Compound	Space group	System	Functional	Remark	Formation energy [eV/atom]
TaNb2In	P2/m	1 + 1 superlattice	vdW-DF-cx	doubtful: it includes the strain energy of another functional's geometry	0.26
TaAl₂	Pnma	-	TM	doubtful: it includes the strain energy of another functional's geometry	-0.28